First-principles data

Crystal	Symmetry	Functional	Result
rhombohedral Ca3NiCu8 intermetallic	R-3m, no. 166	r2SCAN meta-GGA	ΔHf -0.11 eV per atom
trigonal potassium chromium tungsten oxide KCrW2O8	P-3m1, no. 164	r²SCAN+U	TCW -11 K
triclinic C10H10N2O4	P-1, no. 2	HSE06 hybrid DFT	calculated lowest direct bandgap 4.02 eV; calculated fundamental gap including spin–orbit effects 3.94 eV
monoclinic Mg2Ir2Zn3 intermetallic	C2/m, no. 12	r2SCAN meta-GGA	real permittivity ε′ at 633 nm 4.4; imaginary part of the relative permittivity at 633 nm 20
tetragonal SrNiBi2 intermetallic	P4/nmm, no. 129	r²SCAN+rVV10	electronic density of states at the Fermi level N(EF) 0.63 per eV per atom
rhombohedral Rb6OCl4	R-3c, no. 167	r²SCAN+rVV10	shear modulus G 10.0 GPa; Young's modulus of elasticity 25.1 GPa; Poisson ratio (ν) 0.25; density 3.16 g cm⁻³; bulk modulus of elasticity 16.8 GPa; universal anisotropy index (5G_V/GR + KV/KR − 6) 0.20
monoclinic potassium chromium tin oxide KCrSnO4	Pm, no. 6	r²SCAN+U	effective mass of electrons along the crystallographic a axis 0.43 m_0; conduction-band effective mass along b 0.44 m_0; effective mass of electrons along the ab-plane normal 0.79 m_0
monoclinic cesium potassium tin oxide CsKSnO3	C2/c, no. 15	r2SCAN meta-GGA	ΔHf -1.78 eV per atom